Computed values

1. VCuK₂S₄ [Fddd, orthorhombic]: r²SCAN+rVV10 formation energy -1.19 eV/atom
2. HgCu₂Br₄ [I-42m, tetragonal]: r²SCAN+rVV10 formation energy -0.40 eV/atom
3. HfSeS [R3m, rhombohedral]: DFT-LDA formation energy -1.46 eV/atom
4. Li2Y3CuGe3 [R3m]: r2SCAN meta-GGA formation energy -0.70 eV/atom
5. Na2LiRu2P2 [I4/mmm]: r2SCAN meta-GGA formation energy -0.53 eV/atom
6. Sn₃Ge₂Br₈ [R-3m, rhombohedral]: r²SCAN+rVV10 formation energy -0.65 eV/atom
7. TiBeBaO₄ [Cm, monoclinic]: r2SCAN meta-GGA formation energy -3.21 eV/atom
8. TiOF2 [P3121]: GGA-PBEsol formation energy -3.32 eV/atom
9. manganese carbodiimide (MnCN₂) [Pnma, orthorhombic]: r²SCAN+rVV10 formation energy -0.25 eV/atom
10. ScCuSe₂ [P3m1, trigonal]: r²SCAN+D4 formation energy -1.28 eV/atom
11. cobalt(III) chloride (CoCl₃) [R-3, rhombohedral]: r²SCAN+U formation energy -0.71 eV/atom
12. scheelite-type lead tungstate: r²SCAN+rVV10 formation energy -2.11 eV/atom [observed: formation enthalpy = -1121 kJ/mol, or -1.9369 eV/atom (298 K)]
13. GaRh₂La [P6₃/mmc, hexagonal]: r2SCAN meta-GGA formation energy -0.77 eV/atom
14. LaSn [P4/mmm]: GGA-PBE formation energy -0.73 eV/atom
15. Cu₃GdS₃ [R-3, rhombohedral]: GGA-PBE formation energy -0.87 eV/atom
16. hexagonal vanadium disilicide: r2SCAN meta-GGA formation energy -0.47 eV/atom [observed: formation enthalpy = -125.52 kJ/mol (298 K)]
17. Ra₁₁Sb₄Se₅ [C2/m, monoclinic]: r2SCAN meta-GGA formation energy -1.65 eV/atom
18. K2CuMoF6 [P21/c]: r²SCAN+U formation energy -2.58 eV/atom
19. CoLi₂OS [P4/mmm, tetragonal]: r2SCAN meta-GGA formation energy -1.34 eV/atom
20. LiMnSi2O6 [C2/c]: r²SCAN+U formation energy -2.75 eV/atom
21. indium oxychloride (InOCl) [C2/m, monoclinic]: HSEsol formation energy -1.47 eV/atom
22. double perovskite WFeCa₂O₆: GGA-PBE formation energy -2.37 eV/atom
23. ThTiO4 [I41/amd]: r2SCAN meta-GGA formation energy -3.73 eV/atom
24. AuRbSe₂ [Pmmm, orthorhombic]: HSE06 hybrid DFT formation energy -0.62 eV/atom